Compound; Symmetry; System; Method; Remark; Shortest Br–Si distance around Br (×3) [angstrom]; Br–Si bond-stretching force constant (3 nearest Si neighbours) [eV/Å²]; Interatomic distance r(Br–Si) to the 4th closest Si atom [angstrom]; Spring constant along the line from bromine to the 4th closest silicon atom [eV/Å²]
4H-SiC; P6_3mc, no. 186; Br_C, 4H, C(h) site, q = +3; HSE06; from a small supercell, whose images affect the defect strongly; 2.30; 6.6; 2.33; 5.7